crystal & system & method & remark & d(Ga–O) at the TS (bond formed) [Å] & d(H–O) at the TS (bond formed) [Å] & d(H–C) at the TS (bond formed) [Å] & TS bond length of the shorter of the two O–H bonds that are cleaved [Å] & R(O-H) in the transition-state geometry, longer of the two bonds broken [Å] & R(Ga-C) in the transition-state geometry, bond broken [Å] \\
\hline
hydroxylated m-HfO$_{2}$($\bar{1}$11) (2.3 terminal OH nm⁻², 2.3 bridging OH nm⁻²) & reaction O-GaEt2* + H2O → O-GaEt(OH)* + C2H6 (co-reactant's ligand exchange; following O-H* + GaEt3 → O-GaEt2* + C2H6; the grafted Ga is bonded to one O and one OH of the surface), 1.31 nm² surface cell & r2SCAN+rVV10 & the saddle covers only a later part of the step & 1.92 & 0.96 & 1.34 & 1.29 & 4.85 & 2.24 \\